Ho2ZnTiO6 (space group Pmc21) was studied in r2SCAN (remark: 4f levels left out), where its calculated energy band gap equals 3.49 eV. Tl2PbSe2 (space group P-3m1) was studied in HSE06, where its calculated lowest direct bandgap equals 0.60 eV. Within phonons alone in r²SCAN, at 300 K, La2Ni2I (space group Ama2) is found to have an electron mean free path λ at 300 K (r2SCAN) of 2.6 nm. Within r2SCAN, LaRh4Si6 (space group P-6m2) is found to have a V/N of 15.2 Å^3/atom. LiCaF3 (space group Pm-3m) was studied in r2SCAN (remark: without LO-TO splitting), where its highest phonon wavenumber at q = 0 (without LO–TO splitting) equals 589 cm^-1. Within isotropic Eliashberg theory in PBEsol, C16 Zr2Rh is found to have a superconducting critical temperature Tc from the isotropic Eliashberg equations of 14.7 K. As measured, it has a superconducting temperature of 11.2 K. Within r2SCAN, NaNO (space group P-1) is found to have a V/N of 11.6 Å^3/atom. Rb4AuCl3 (space group P4/mmm) was studied in r²SCAN with spin-orbit coupling, where its valence-band-edge spin splitting calculated with r²SCAN equals 0.000 meV, its Rashba spin-orbit coupling strength at the top of the valence band in r2SCAN equals 0.00 eV Å, its CBM spin splitting (r2SCAN) equals 0.000 meV, its Rashba parameter at the conduction band minimum (r2SCAN) equals 0.00 eV Å and its valence-band-edge valley splitting calculated with r²SCAN equals 0.000 meV.